{"compound": "Sr3Ni4Cu4", "space_group": "I-42m", "system": "Ca replacing Sr, 1 in 9", "method": "r2SCAN", "remark": "doubtful: the average over energy may be far from the value at the Fermi level itself, and can even change the other way", "density of states within about 0.4 eV of the Fermi energy [states/eV per atom]": 0.726}
{"compound": "BaCa2MgSe4", "space_group": "Cmcm", "system": "Br substituting for Se (next to 4 Ca), 1 in 16", "method": "AM05", "remark": "doubtful: it includes the strain energy of another functional's geometry", "energy of substitution [eV]": 0.48}